First-principles data

- hexagonal Au5Cd (P-62m, hexagonal): SevenNet-l3i5 (machine-learned potential) elastic stiffness constant C44 9.30 GPa, Voigt-Reuss-Hill Poisson ratio ν_VRH 0.453, aggregate compressional wave velocity V_P 2.857 km/s, polycrystalline transverse sound velocity 0.842 km/s, Debye temperature from elastic constants 107.9 K
- hexagonal AgSiU (P63/mmc, hexagonal): SevenNet-l3i5 (machine-learned potential) elastic stiffness constant C44 68.14 GPa, Voigt-Reuss-Hill Poisson ratio ν_VRH 0.317, aggregate compressional wave velocity V_P 4.195 km/s, polycrystalline transverse sound velocity 2.172 km/s, Debye temperature from elastic constants 271.5 K
- MgCd3Zn2S6 (P3m1): PET-OMAD-S+D3(BJ) (machine-learned potential) elastic stiffness constant C44 15.55 GPa, Voigt-Reuss-Hill Poisson ratio ν_VRH 0.374, aggregate compressional wave velocity V_P 4.618 km/s, polycrystalline transverse sound velocity 2.074 km/s, Debye temperature from elastic constants 249.2 K
- Ga6IrTeSe (P-62c): PET-MAD-S 1.6 (machine-learned potential) elastic stiffness constant C44 22.84 GPa, Voigt-Reuss-Hill Poisson ratio ν_VRH 0.390, aggregate compressional wave velocity V_P 3.480 km/s, polycrystalline transverse sound velocity 1.476 km/s, Debye temperature from elastic constants 183.6 K
- rhombohedral Ge4S4SnTe (R3m, rhombohedral): MACE-MPA-0 (machine-learned potential) (remark: doubtful: it relaxed to a cell whose proportions differ from the given one's by over 8%) elastic stiffness constant C44 18.77 GPa, Voigt-Reuss-Hill Poisson ratio ν_VRH 0.315, aggregate compressional wave velocity V_P 3.498 km/s, polycrystalline transverse sound velocity 1.819 km/s, Debye temperature from elastic constants 211.2 K
- Sc3Sn (Pm-3m): DFT (PBEsol) elastic stiffness constant C44 43.65 GPa, Voigt-Reuss-Hill Poisson ratio ν_VRH 0.296, aggregate compressional wave velocity V_P 4.880 km/s, polycrystalline transverse sound velocity 2.629 km/s, Debye temperature from elastic constants 312.2 K
- tetragonal PdV (P4/mmm, tetragonal): PET-OMat-S (machine-learned potential) elastic stiffness constant C44 113.7 GPa, highest Gamma-point phonon wavenumber of the calculated cell 232.6 cm⁻¹, Voigt-Reuss-Hill Poisson ratio ν_VRH 0.283, aggregate compressional wave velocity V_P 5.771 km/s, polycrystalline transverse sound velocity 3.173 km/s, Debye temperature from elastic constants 435.1 K
- rhombohedral Cu3MoTi3 (R3m, rhombohedral): SevenNet-0 (machine-learned potential) (remark: doubtful: it relaxed to a cell whose proportions differ from the given one's by over 8%) elastic stiffness constant C44 14.52 GPa, Voigt-Reuss-Hill Poisson ratio ν_VRH 0.441, aggregate compressional wave velocity V_P 4.668 km/s, polycrystalline transverse sound velocity 1.519 km/s, Debye temperature from elastic constants 210.2 K
- MgPbSSe (R3m): PET-OMat-S (machine-learned potential) elastic stiffness constant C44 35.08 GPa, Voigt-Reuss-Hill Poisson ratio ν_VRH 0.276, aggregate compressional wave velocity V_P 3.984 km/s, polycrystalline transverse sound velocity 2.216 km/s, Debye temperature from elastic constants 255.3 K
- tetragonal Mg2ScZn (I4/mmm, tetragonal): PET-OMat-S (machine-learned potential) elastic stiffness constant C44 46.27 GPa, Voigt-Reuss-Hill Poisson ratio ν_VRH 0.240, aggregate compressional wave velocity V_P 5.296 km/s, polycrystalline transverse sound velocity 3.097 km/s, Debye temperature from elastic constants 373.2 K
- tetragonal Ni2PdPtW2 (P4mm, tetragonal): PET-OMat-S (machine-learned potential) elastic stiffness constant C44 117.9 GPa, Voigt-Reuss-Hill Poisson ratio ν_VRH 0.340, aggregate compressional wave velocity V_P 4.694 km/s, polycrystalline transverse sound velocity 2.309 km/s, Debye temperature from elastic constants 320.1 K
- trigonal BiBrPo (P3m1, trigonal): PET-MAD-S 1.6+D3(BJ) (machine-learned potential) elastic stiffness constant C44 13.30 GPa, Voigt-Reuss-Hill Poisson ratio ν_VRH 0.295
- rhombohedral ordered In0.4Ga0.6N (R3m, rhombohedral): PET-MAD-S 1.6 (machine-learned potential) elastic stiffness constant C44 63.19 GPa, Voigt-Reuss-Hill Poisson ratio ν_VRH 0.294, empirical-model Hv 11.75 GPa, aggregate compressional wave velocity V_P 6.411 km/s, polycrystalline transverse sound velocity 3.464 km/s, Debye temperature from elastic constants 489.2 K
- W4GeC2As (P-6m2): MACE-MPA-0 (machine-learned potential) elastic stiffness constant C44 84.47 GPa, Voigt-Reuss-Hill Poisson ratio ν_VRH 0.329, aggregate compressional wave velocity V_P 4.862 km/s, polycrystalline transverse sound velocity 2.455 km/s, Debye temperature from elastic constants 348.2 K
- Rb2SCl4 (I4/mmm): MACE-MPA-0+D3(BJ) (machine-learned potential) elastic stiffness constant C44 6.82 GPa, Voigt-Reuss-Hill Poisson ratio ν_VRH 0.255, aggregate compressional wave velocity V_P 3.264 km/s, polycrystalline transverse sound velocity 1.873 km/s, Debye temperature from elastic constants 193.0 K
- tetragonal Cr7Mo (I4/mmm, tetragonal), under 6 GPa pressure: MACE-MPA-0 (machine-learned potential) elastic stiffness constant C44 86.90 GPa, Voigt-Reuss-Hill Poisson ratio ν_VRH 0.303, aggregate compressional wave velocity V_P 7.219 km/s, polycrystalline transverse sound velocity 3.840 km/s, Debye temperature from elastic constants 556.0 K